Calculated properties

Formula; Symmetry; System; Method; Remark; Result
monoclinic zirconium(IV) oxide; -; nickel incorporated on the zirconium sublattice (Ni(Zr)), charge +1, spin 1/2, about C1 symmetry, nucleus: Zr with 7 O at 2.04 to 2.42 Å, 2.42 Å from the atom with the most spin; DD-PBE0 on HSE06 geometries; "hardly checked against measurements for such a metal; a lower, rearranged state exists; the isotropic part is numerically unsure by about 3 MHz; the isotropic part lacks core polarization"; ⁹¹Zr isotropic hyperfine coupling constant 6.08 MHz
(111)-oriented germanium in which every top surface atom carries one H atom; -; etch step (*Ge)GeH2F + H2O(g) → *GeH + GeH2F(OH)(g) (H2O breaking the last Ge-Ge back bond), simulation box with 1.25 nm² in-plane area; transition-state theory on HSE06-D3(BJ)//r²SCAN+rVV10 with a CCSD(T) cluster correction; r2SCAN+rVV10 missed its lab check on barriers; "base-10 logarithm of the reaction rate in s⁻¹ per unoccupied site, starting from the gaseous reactant at 1 Torr and 25 °C -22.7; base-10 logarithm of the reaction rate in s⁻¹ per unoccupied site, starting from the gaseous reactant at 1 Torr and 250 °C -12.1; base-10 logarithm of the reaction rate in s⁻¹ per unoccupied site, starting from the gaseous reactant at 1 Torr and 600 °C -6.3; log10 of the rate constant in s⁻¹ for reaction from the adsorbed state at 25 °C -15.9; log10 of the rate constant in s⁻¹ for reaction from the adsorbed state at 250 °C -3.9"
β-Ga2O3; C2/m; Be on Ga's site next to Si on Ga's site, charge 0, on the Ga site with 4 O at 1.84 to 1.87 Å, atom: O with 1 Si at 1.64 Å, 1 Be at 1.78 Å and 1 Ga at 2.02 Å, 1.6 Å from the defect; HSE06 ΔSCF on r²SCAN geometries; such values missed their lab check; "O 1s core-level shift relative to the same site in the perfect crystal 0.27 eV; ΔE_B(O 1s) relative to the perfect-crystal O site average 0.40 eV"
the gas-phase oxidative addition Ru(cod)(CO)2 + Si2H6 → Ru(SiH3)2(cod)(CO)2; -; cod: 1,5-cyclooctadiene; r²SCAN-D4//ωB97X-D3(BJ); the same calculation in ωB97M-V missed its lab check on transition metals' reaction enthalpies; ΔH_r(T = 298 K) -145.5 kJ mol⁻¹
Ga vacancy near the pseudomorphic Al₀.₅Ga₀.₅N/GaN(0001) interface; -; distance 1.6 Å into the Al₀.₅Ga₀.₅N from interface 1, Ga-face GaN(0001) against Al₀.₅Ga₀.₅N, site coordinated by 4 N; r2SCAN; "one site in one model; a broken-symmetry spin state; the same calculation in HSE06 missed its lab check"; effective correlation energy U for defect charge q = 0 0.92 eV
elementary step cyclo[CCHCHCHCH]* + O* -> cyclo[CCCHCHCH]* + OH* on the Ir(100) surface; -; -; rev-vdW-DF2; -; "d(C–H) at the transition state for the bond being cleaved 1.51 Å; H–O distance in the transition state, forming bond 1.14 Å; ν_imag of the transition state (magnitude, slab frozen) 857 cm^-1; q_ads(TS), net Bader charge -0.89 e; ZPE correction to the forward barrier -0.13 eV"
orthorhombic perovskite lead(II) zirconate; No. 55; aluminum incorporated on the lead sublattice (Al(Pb)), at the 4h position with 8 O nearest neighbours, average bond length 2.73 Å; HSE06; -; off-center displacement of Al (charge state -1) 0.71 Å
aqueous cleavage of the Si-N bond of Si(OPO(OH)2)(OH)2-NHSiH3 (a cluster model of nitride in phosphoric acid) by two HF; -; explicit solvation by 3 extra waters, 1 molar etchant in preassociated form, associative channel; LC-ωPBE-D3(BJ)/SMD//B3LYP-D4; this method missed its lab check; ΔG(separated reactants → product complex) at 25 °C -85.3 kJ mol⁻¹
W on In's site near the interface of amorphous HfO2 on amorphous In3GaZn2O8; -; 0.7 Å into the amorphous In3GaZn2O8 from interface 2, at a site bonded to 6 O; HSE06; "one site in one model; includes a wider rearrangement of the stack; not converged with the cell's size"; effective correlation energy U for defect charge q = +2 -1.37 eV
reaction Si2H6* → 2 SiH3* on Si-terminated tetragonal MoSi2(112) precovered with 2.4 (CH3)3CN per nm²; -; slab area 1.65 × 10⁻¹⁴ cm² per cell; rev-vdW-DF2; -; "d_TS(Si–Si) of the breaking bond 2.69 Å; ν_imag of the transition state (magnitude, slab frozen) 100 cm^-1; q_ads(TS), net Bader charge -0.23 e; ZPE correction to the forward barrier -0.02 eV"
the gas-phase dissociative electron attachment e⁻ + Cu(nacnac)(CNMe) → Cu(nacnac) + CNMe⁻ (as loosely held pieces); -; CNMe: methyl isocyanide, nacnac: N,N'-dimethyl-2,4-pentanediiminato; r²SCAN-D4//ωB97X-D3(BJ); not checked against measurements; thermochemical threshold E_th(0 K) 1.94 eV
a single Mg adatom at an A step (with a square microfacet) of Pt(111); -; -; r²SCAN+rVV10; "this method missed its lab check on barriers; the slab's magnetism may be an artefact"; "hop barrier on the terrace at the top of the step 0.132 eV; migration barrier along the step bottom, by hopping 0.437 eV; step-down diffusion barrier via the hopping mechanism, relative to the upper-edge site 0.372 eV; ES barrier for descent by hopping, E_saddle(step) − E_saddle(terrace) 0.336 eV; energy barrier for an adatom at the upper step edge to descend by exchange with a step-edge atom 0.632 eV; Ehrlich-Schwoebel (ES) barrier, exchange mechanism, as descent saddle minus terrace saddle 0.596 eV"